Computed values

hydroxylated α-cristobalite SiO₂(101) (single silanols, 4.9 OH/nm²), C atom (in C9H27N3Sn; bonded to 3 H and C; one of 2 alike) of reacted Sn(iPr)(NMe2)3 (turned into C9H27N3Sn (with H2 from the slab, on O)), surface concentration Γ = 0.61 nm⁻²; r2SCAN+rVV10 (remark: other products may be lower); r(C-H): 1.09 Å; r(C-C): 1.53 Å; vertical distance above the highest heavy atom of the adsorbate-free surface: 1.4 Å